Sr3WS6 (C2/m, No. 12)
functional: HSE06 hybrid DFT
absorption edge at α = 10 μm⁻¹: 1.437 eV
reflectivity R(λ = 589 nm): 43.07 %
index of refraction n for 589 nm light: 2.820
589 nm extinction coefficient: 2.285
index of refraction n for 193 nm light: 2.303
193 nm extinction coefficient: 1.239

AuCl3 (P21/c), +2.25% biaxial strain in the (001) plane, other dimensions held
functional: GW (G0W0@r2SCAN)
absorption edge at α = 10 μm⁻¹: 3.636 eV
reflectivity R(λ = 589 nm): 12.71 %
index of refraction n for 589 nm light: 2.108
589 nm extinction coefficient: 0.000
index of refraction n for 193 nm light: 1.449
193 nm extinction coefficient: 1.388